Computed values

Formula  System  Theory  Remark  Result
SbBr(NH2)⁺ + Br dissociation pathway of isolated SbBr2(NH2)⁺  -  ωB97M-V//ωB97X-D3(BJ)  not checked against measurements  E_diss at 0 K 0.84 eV
O vacancy near the interface of SiO2 on relaxed Si0.25Ge0.75(001)  0.1 Å into the Si0.25Ge0.75 from interface 1, total charge 0, reaction: Si-Si + H2 → Si-H + H-Si  RPBE  one path at one site in one model; the reactants have a lower arrangement; not checked against measurements  energy of the initial state with respect to the neutral site plus free H2 0.96 eV
ZnO (zinc(II) oxide)  Mg dopant on a Zn site next to the H interstitial, charge +1, Cs symmetry, local vibrational mode: the 5th highest of 7 found about its light atoms, in a phonon gap  r2SCAN meta-GGA  its lab check passed, but had no case like this  change in harmonic vibrational wavenumber when magnesium-26 replaces magnesium-24 in the defect center -1.7 cm⁻¹; harmonic wavenumber shift Δν for ¹⁸O-for-¹⁶O substitution at one oxygen atom 0.97 Å from the defect's hydrogen -10.1 cm⁻¹
bare (0001) face of ruthenium  reaction HfCp2Cl2 → C10H9Cl2Hf* + H* (by C-H scission; HfCp2Cl2 = dichlorobis(cyclopentadienyl)hafnium) at a full inhibitor layer of butanethiol (bound by BuSH → C4H9S* + ½ H2; 5.7 per nm²), less one molecule per cell,, 1.57 nm² cell, gas at 10 Pa  transition-state theory on rev-vdW-DF2//r²SCAN+rVV10  not checked against measurements; an unconfirmed saddle; assumes that the H is carried off; with estimated vibrations  log10(r_net / s⁻¹) per site at 150 °C, competing reactions neglected -13.9; log10(r_net / s⁻¹) per site at 250 °C, competing reactions neglected -11.6; log10(r_net / s⁻¹) per site at 350 °C, competing reactions neglected -10.0